formula; space group; case; method; remark; result
Al3Ge; #221; -; HSE12; doubtful; mean Fermi velocity 12.81 10⁵ m/s
OsSi2; P4/mmm; -; LDA; doubtful; mean Fermi velocity 4.523 10⁵ m/s
FeMoV2; #225; -; PBEsol; doubtful; mean Fermi velocity 2.501 10⁵ m/s
B2 MnPd; Pm-3m; -1.2% biaxial strain in the (001) plane; TM; "not the ground state; doubtful"; "mean Fermi velocity 5.164 10⁵ m/s; energy relative to the unstrained cell -2.419 meV/atom"
BaRhZn2; R-3m; -; PBEsol; doubtful; mean Fermi velocity 3.963 10⁵ m/s
Ga3Rh; #221; -; r2SCAN; doubtful; mean Fermi velocity 4.400 10⁵ m/s
SnPtPd2; #123; -4.5% (001) biaxial strain, out-of-plane dimension fixed; r2SCAN; -; "mean Fermi velocity 2.736 10⁵ m/s; energy relative to the unstrained cell 99.55 meV/atom; mean in-plane stress, positive in tension -24.96 GPa"
ZnCu2Hf; #123; constrained to the HfIr2Zn lattice; HSEsol+SOC; doubtful; mean Fermi velocity 4.175 10⁵ m/s
GaTi2Hf; #123; -; LDA; doubtful; mean Fermi velocity 2.455 10⁵ m/s
Al2In; #139; -; rMS-RPBEl; doubtful; mean Fermi velocity 11.62 10⁵ m/s
AgIn2Sb; Cm; -; LDA; doubtful; mean Fermi velocity 8.056 10⁵ m/s
InAgSe2; #156; -; r2SCAN+SOC; doubtful; mean Fermi velocity 2.621 10⁵ m/s
PbSnIn2; #119; +2% strain along [010], no Poisson relaxation; r2SCAN; doubtful; mean Fermi velocity 9.972 10⁵ m/s
AgTiZr2; #123; constrained to the Zr2TiCu lattice; r2SCAN; doubtful; mean Fermi velocity 3.080 10⁵ m/s
InAuNiPd; #47; (001)-plane biaxial strain: -2%; WC; doubtful; mean Fermi velocity 4.135 10⁵ m/s
Sn2LaMg; #123; -; optPBE-vdW; doubtful; mean Fermi velocity 6.102 10⁵ m/s
Cu2NiPt; #123; -; r2SCAN+rVV10; doubtful; mean Fermi velocity 2.744 10⁵ m/s
MgScIrPt; F-43m; -; PBEsol; -; "mean Fermi velocity 4.495 10⁵ m/s; shear modulus (Hill average) 33.20 GPa; Young's modulus (Hill average) 93.05 GPa; elastic constant C11 163.2 GPa; elastic constant C12 154.1 GPa; elastic constant C44 90.20 GPa"
L12 Pd3Ti; -; (111)-plane biaxial strain: +0.75%; OFR2; -; "mean Fermi velocity 2.199 10⁵ m/s; energy relative to the unstrained cell 1.917 meV/atom; mean in-plane stress, positive in tension 2.942 GPa"
Ni2AuAl; P4/mmm; on the lattice of Ni2AuGa; r2SCAN; -; "mean Fermi velocity 2.710 10⁵ m/s; largest spin moment on one atom 0.000 μB"
LaSc2Zn; P4/mmm; -; MS-PBEl; doubtful; mean Fermi velocity 2.768 10⁵ m/s
AlAuPt2; #123; constrained to the Pt2CuAl lattice; optPBE-vdW; doubtful; mean Fermi velocity 3.891 10⁵ m/s
Nb2V; #164; -; optB88-vdW; doubtful; mean Fermi velocity 2.908 10⁵ m/s
Al2CuPt; #187; -; SOGGA11; doubtful; mean Fermi velocity 6.867 10⁵ m/s
AlIn2La; #123; -; optB88-vdW; doubtful; mean Fermi velocity 6.477 10⁵ m/s
GaAuCaBa; #160; -; TM; doubtful; mean Fermi velocity 3.534 10⁵ m/s
MoGeO2; #166; uniaxial strain ∥ [11-20]: -2%; LDA; -; mean Fermi velocity 6.155 10⁵ m/s
CuAuBa2; #225; -; LDA (VWN); doubtful; mean Fermi velocity 4.620 10⁵ m/s
Au2InSb; #47; -; r2SCAN; -; mean Fermi velocity 10.63 10⁵ m/s
AuRuZrSc; #99; -; HSE06; doubtful; mean Fermi velocity 5.356 10⁵ m/s
PbInIr2; #123; constrained to the Ir2InGa lattice; WC; doubtful; mean Fermi velocity 7.505 10⁵ m/s
In2Te; P-3m1; -; r2SCAN+D3(BJ); doubtful; mean Fermi velocity 7.498 10⁵ m/s